Simulation summary

formula	symmetry	case	method	remark	result
As substituting for Ga in free-standing monolayer GaS	-	-	hybrid DFT (HSE06)	a lower bound, as the guest's own compounds aren't counted; not checked against measurements	formation energy of the neutral defect (Ga-rich, As from solid As) 2.76 eV; formation energy of the neutral defect (S-rich, As from solid As) 1.21 eV
beta-Ga2O3	-	titanium substituting for gallium, charge 0, spin 1/2, on the Ga site with 6 O at a mean 2.00 Å, about Cs symmetry, nucleus: Ti with 6 O at 1.96 to 2.14 Å, part of the defect and with the most spin	DD-PBE0 on HSE06 geometries	transition-metal guests' couplings missed their lab check; the orbital term is left out, and may be large	A_dip(⁴⁷Ti) (A∥ = A_iso + 2A_dip) 17.5 MHz
elementary step MoO2Cl2* → MoOCl2* + O* on the Si-terminated (110) surface of Mo3Si at a preadsorbed Si coverage of 8.9 nm⁻²	-	1.35 nm² cell	harmonic transition-state theory on rev-vdW-DF2	this method missed its lab check on clean surfaces' barriers; may be too fast, as any rise to the separated fragments isn't counted	log10 of the reactive sticking probability at 300 °C 0.0
amorphous multicomponent oxide with In, Ga and Zn cations in a mole ratio of 1:2:1	-	Zn atom (bonded to 4 O; to 5 O without the defect; 2.51 Å from the defect) at an O vacancy with one H 3.9 Å away (charge -1; as H on metal; the missing O was bonded to 1 In, 2 Ga and 1 Zn; the metals nearest to the vacant site are Ga at 1.8 Å, In at 2.0 Å, In at 2.2 Å, Zn at 2.5 Å and In at 3.2 Å)	HSE06 on r2SCAN geometries	such values missed their lab check; a learned potential made the glass; the structure isn't a minimum in HSE06; metals trap two of the electrons, and in HSE06 such forms are almost never as stable as charge +1	C_Q(⁶⁷Zn) 21.0 MHz
Bi at the Σ9 (111)/(-1-15)[1-10] asymmetric tilt grain boundary in fcc Cu	-	substituting for Cu 1.2 Å from the boundary plane, one solute atom per 1.00 nm²	DFT (r2SCAN)	this method missed its lab check	energy change on moving the solute from a substitutional site in bulk Cu to the segregation site -0.71 eV
amorphous multicomponent oxide with In, Ga and Zn cations in a mole ratio of 2:1:3	-	Ga atom (bonded to 4 O; 3.76 Å from the defect) at an O vacancy (charge 0; the missing O was bonded to 2 In and 2 Zn; nearest metals In at 1.3 Å, Zn at 2.1 Å, In at 2.4 Å, Zn at 3.1 Å and Zn at 3.1 Å)	HSE06 on r2SCAN geometries	such values missed their lab check; a learned potential made the glass; the sign means little, as η is near 1	NQCC C_Q for Ga-71 -10.9 MHz
cubic BN	F-43m, #216	complex of carbon substituting for boron and a boron vacancy, charge +1, spin 3/2, about Cs symmetry	PBEsol on HSE06 geometries	-	net spin magnetization summed over all B sites 0.05 electrons; net spin magnetization summed over all C sites 0.00 electrons; net spin magnetization summed over all N sites 2.94 electrons
product complex of the gas-phase oxygen transfer IrCp + N2O → IrOCp + N2	-	triplet	PBE0-D3(BJ)//ωB97X-D3(BJ)	not checked against measurements; strong spin-orbit coupling is left out	298 K enthalpy referenced to the isolated reactants -347.3 kJ mol⁻¹